DFT results

[SevenNet-l3i5 (machine-learned potential)] PTaO4 (space group Cm): formation enthalpy = -2.07 eV per atom